DFT-r2SCAN gives ordered Al1.5In0.5O3 [R3] (remark: doubtful: it includes the strain energy of another functional's geometry) an E_mix (ref. In2O3 and Al2O3, both R-3c) of 58.90 meV per atom.